Calculated properties

LiGe (P4/mmm, tetragonal) by PBEsol → resistivity at 300 K 8.2 μΩ cm
Cs2ThI6 (Fm-3m, cubic), temperature: 300 by PET-OMat, anharmonic (SCPH) (on a structure that the potential relaxed and DFT didn't) → lowest static frequency in the superlattice at 300 K by SCPH in a learned potential -7 cm⁻¹, static frequency of the softest mode that doubles the cell at 300 K by SCPH in a learned potential -6 cm⁻¹, anharmonicity σ at 300 K by SCPH in a learned potential 0.42, vibrational free energy at 300 K by SCPH in a learned potential -127.2 meV per atom
hexagonal neodymium(III) oxide by r2SCAN → density 7.21 g/cm³, energy above competing phases 6 meV/atom [experimental value: density 7.24 g/cm³ (hexagonal, 298 K)]
mercury(II) orthoborate (R-3c, rhombohedral) by r2SCAN → density-of-states mass of the electrons 1.35 mₑ, electron mass in the lightest direction 1.02 mₑ, electron mass in the heaviest direction 2.15 mₑ, electrons' distance to the next band at their edge 1.86 eV, density-of-states mass of the holes 19.30 mₑ, hole mass in the lightest direction 3.46 mₑ
BaAgO2 (Ama2, orthorhombic) by r2SCAN → density 6.58 g/cm³, cohesive energy 4.22 eV/atom, states at Fermi level 0.099 per eV per atom
β-GaS (P63/mmc) by a thermal average over PBEsol's bands (fitted to HSE06's) → electrons' conductivity mass on HSE06's bands 0.524 mₑ
ScHfCuZn (F-43m, cubic) by PBEsol → formation energy -0.19 eV/atom
wurtzite zinc telluride (P63mc, hexagonal) by HSE06 → magnetic moment 0.00 μB/atom
La2O2Se (P-3m1), temperature: 300 by r2SCAN → lattice thermal conductivity in its best direction at 300 K by the Boltzmann equation in r2SCAN 10.60 W/(m K), lattice thermal conductivity in its worst direction at 300 K by the Boltzmann equation in r2SCAN 8.53 W/(m K), mean lattice thermal conductivity with one isotope of each element at 300 K by the Boltzmann equation in r2SCAN 10.06 W/(m K), mean width of the phonons, as a share of their frequency, at 300 K by the Boltzmann equation in r2SCAN 1.7 %, share of the lattice thermal conductivity that is tunnelling between modes at 300 K by the Boltzmann equation in r2SCAN 1 %, share of the heat-carrying phonons' scattering that is by four-phonon collisions at 300 K by the Boltzmann equation in r2SCAN 5 %
cubic yttria by evGW0 from r2SCAN → least direct gap by evGW0 6.46 eV [experimental value: band gap 5.6 eV (approximate value)]
K2TaNbN4 (I-4, tetragonal) by r2SCAN → density 4.62 g/cm³, energy above competing phases 8 meV/atom, cohesive energy 5.46 eV/atom
K2PdO2 (Immm, orthorhombic) by r2SCAN+rVV10 → magnetic moment 0.00 μB/atom
Ca3CrN4 (P-421c, tetragonal) by r2SCAN → density 3.47 g/cm³, energy above competing phases 164 meV/atom, cohesive energy 4.62 eV/atom
VO(AsO4) (P4/n) by r2SCAN+rVV10 → electron effective mass 8.51 m_e
Li2HgSCl2 (Cmc21, orthorhombic) by r2SCAN+rVV10 → formation energy -1.43 eV/atom
Lu6(BO3)4(CO3)2(C2O4) (C2/c) by r2SCAN → magnetic moment 0.00 μB/atom